DFT results

At the a calculation of effective masses (r2SCAN on HSE06's structure, without spin-orbit coupling) level, LaCd<sub>2</sub>SbO<sub>6</sub> (R3, No. 146) shows a lowest hole effective mass in any crystal direction of 2.67 m0, a hole effective mass in the heaviest direction of 6.80 m0, a splitting between the top two valence bands at the VBM of 0.22 eV, a minimum interband spacing to the next-higher band over near-edge electron states of 2.66 eV and a smallest energy separation to the next band among states near the valence band maximum of 0.00 eV.
At the r2SCAN+D4 level, AgNO3·H2O (C2) shows a lowest hole effective mass in any crystal direction of 1.14 m0, a splitting between the top two valence bands at the VBM of 0.03 eV and a mean in-plane effective mass of holes m<sub>h</sub>* of 2.00 m0.
According to a calculation of effective masses (r2SCAN on HSE06's structure, without spin-orbit coupling), scheelite-type YAsO4 (I41/a) has a lowest hole effective mass in any crystal direction of 2.96 m0, a hole effective mass in the heaviest direction of 8.01 m0, a splitting between the top two valence bands at the VBM of 0.00 eV, a minimum interband spacing to the next-higher band over near-edge electron states of 1.23 eV, a smallest energy separation to the next band among states near the valence band maximum of 0.00 eV and a magnitude of the exchange splitting of the conduction band edge of 0.00 eV.
At the a calculation of effective masses (r2SCAN on HSE06+D3's structure, without spin-orbit coupling) level, YGaSe<sub>3</sub> (Cmc2<sub>1</sub>, No. 36) shows a lowest hole effective mass in any crystal direction of 0.40 m0, a hole effective mass in the heaviest direction of 1.42 m0, a splitting between the top two valence bands at the VBM of 0.09 eV, a minimum interband spacing to the next-higher band over near-edge electron states of 0.12 eV, a smallest energy separation to the next band among states near the valence band maximum of 0.03 eV and a magnitude of the exchange splitting of the conduction band edge of 0.00 eV.
At the a calculation of effective masses (r2SCAN on HSE06's structure, without spin-orbit coupling) level, Mg<sub>2</sub>Si (Fm-3m, No. 225) shows a lowest hole effective mass in any crystal direction of 0.38 m0, a hole effective mass in the heaviest direction of 0.38 m0, a splitting between the top two valence bands at the VBM of 0.00 eV, a minimum interband spacing to the next-higher band over near-edge electron states of 0.28 eV, a smallest energy separation to the next band among states near the valence band maximum of 0.00 eV and a magnitude of the exchange splitting of the conduction band edge of 0.00 eV. In experiments on Mg2Si (Fm-3m), the hole mass is 0.87 m_e.
At the a calculation of effective masses (r2SCAN on HSE06's structure, without spin-orbit coupling) level, LiNbO3-type ZnSnO<sub>3</sub> (R3c, No. 161) shows a lowest hole effective mass in any crystal direction of 2.76 m0, a hole effective mass in the heaviest direction of 6.20 m0, a splitting between the top two valence bands at the VBM of 0.00 eV, a minimum interband spacing to the next-higher band over near-edge electron states of 4.44 eV, a smallest energy separation to the next band among states near the valence band maximum of 0.00 eV and a magnitude of the exchange splitting of the conduction band edge of 0.00 eV.
According to a calculation of effective masses (r2SCAN on HSE06's structure, without spin-orbit coupling), Na<sub>2</sub>HfWO<sub>6</sub> (R-3, No. 148) has a lowest hole effective mass in any crystal direction of 3.93 m0, a hole effective mass in the heaviest direction of 4.19 m0, a splitting between the top two valence bands at the VBM of 0.07 eV, a minimum interband spacing to the next-higher band over near-edge electron states of 0.00 eV and a smallest energy separation to the next band among states near the valence band maximum of 0.00 eV.
According to a calculation of effective masses (r2SCAN on HSE06's structure, without spin-orbit coupling), TlCuZrS<sub>3</sub> (Cmcm, No. 63) has a lowest hole effective mass in any crystal direction of 0.34 m0, a splitting between the top two valence bands at the VBM of 0.32 eV, a minimum interband spacing to the next-higher band over near-edge electron states of 0.05 eV, a smallest energy separation to the next band among states near the valence band maximum of 0.20 eV, a magnitude of the exchange splitting of the conduction band edge of 0.00 eV and an abs(E<sub>v</sub>↑ − E<sub>v</sub>↓) of 0.00 eV.
At the a calculation of effective masses (r2SCAN on HSE06's structure, without spin-orbit coupling) level, dolomite-type SrSn(BO<sub>3</sub>)<sub>2</sub> shows a lowest hole effective mass in any crystal direction of 2.89 m0, a hole effective mass in the heaviest direction of 9.30 m0, a splitting between the top two valence bands at the VBM of 0.34 eV, a minimum interband spacing to the next-higher band over near-edge electron states of 2.58 eV and a smallest energy separation to the next band among states near the valence band maximum of 0.08 eV.
According to a calculation of effective masses (r2SCAN on HSE06+D3's structure, without spin-orbit coupling), CdIn2Se4 (R-3m) has a lowest hole effective mass in any crystal direction of 0.63 m0, a hole effective mass in the heaviest direction of 25.88 m0, a splitting between the top two valence bands at the VBM of 1.04 eV, a minimum interband spacing to the next-higher band over near-edge electron states of 1.32 eV and a smallest energy separation to the next band among states near the valence band maximum of 0.00 eV.
At the r²SCAN level, AlRhO<sub>3</sub> (P6<sub>3</sub>/mmc, No. 194) shows a lowest hole effective mass in any crystal direction of 6.06 m0, a hole effective mass in the heaviest direction of 6.17 m0, a hole density-of-states effective mass of 13.86 m0, a splitting between the top two valence bands at the VBM of 0.11 eV, a smallest energy separation to the next band among states near the valence band maximum of 0.00 eV and an abs(E<sub>v</sub>↑ − E<sub>v</sub>↓) of 0.00 eV.
According to a calculation of effective masses (r2SCAN on HSE06's structure, without spin-orbit coupling), Cs<sub>2</sub>CaTa<sub>2</sub>O<sub>7</sub> (R-3m, No. 166) has a lowest hole effective mass in any crystal direction of 4.87 m0, a splitting between the top two valence bands at the VBM of 0.22 eV, a minimum interband spacing to the next-higher band over near-edge electron states of 1.14 eV and a smallest energy separation to the next band among states near the valence band maximum of 0.04 eV.
According to a calculation of effective masses (r2SCAN on HSE06's structure, without spin-orbit coupling), theta-Al<sub>2</sub>O<sub>3</sub> has a lowest hole effective mass in any crystal direction of 2.51 m0, a hole effective mass in the heaviest direction of 6.22 m0, a splitting between the top two valence bands at the VBM of 0.76 eV, a minimum interband spacing to the next-higher band over near-edge electron states of 2.55 eV and a smallest energy separation to the next band among states near the valence band maximum of 0.62 eV.
According to a calculation of effective masses (r2SCAN on HSE06's structure, without spin-orbit coupling), BaSrHfGeO<sub>6</sub> (F-43m, No. 216) has a lowest hole effective mass in any crystal direction of 1.95 m0, a hole effective mass in the heaviest direction of 1.95 m0, a splitting between the top two valence bands at the VBM of 0.00 eV, a minimum interband spacing to the next-higher band over near-edge electron states of 0.56 eV and a smallest energy separation to the next band among states near the valence band maximum of 0.00 eV.
According to a calculation of effective masses (r2SCAN on HSE06's structure, without spin-orbit coupling), K2Mg3SiP4 (C222) has a lowest hole effective mass in any crystal direction of 0.64 m0, a hole effective mass in the heaviest direction of 1.31 m0, a splitting between the top two valence bands at the VBM of 0.26 eV, a minimum interband spacing to the next-higher band over near-edge electron states of 1.05 eV, a smallest energy separation to the next band among states near the valence band maximum of 0.21 eV and a magnitude of the exchange splitting of the conduction band edge of 0.00 eV.
At the a calculation of effective masses (r2SCAN on HSE06's structure, without spin-orbit coupling) level, KSi<sub>2</sub>N<sub>3</sub> (Cmc2<sub>1</sub>, No. 36) shows a lowest hole effective mass in any crystal direction of 0.53 m0, a hole effective mass in the heaviest direction of 2.55 m0, a splitting between the top two valence bands at the VBM of 0.47 eV, a minimum interband spacing to the next-higher band over near-edge electron states of 0.00 eV and a smallest energy separation to the next band among states near the valence band maximum of 0.39 eV.